Computed values

## Y/Rh(100) (single adatom)
r2SCAN+rVV10 results
remark: the program warned about an electronic state
shortest interatomic distance to Rh at the equilibrium adsorption site (lowest in energy): 2.70 Å
elevation above the unadsorbed surface's outermost atom at the energetically lowest site: 1.94 Å
net atomic charge from Bader analysis at the most stable site: 1.53 e
abs(μ_spin) on the adatom (Hirshfeld, lowest site): 0.00 Bohr magnetons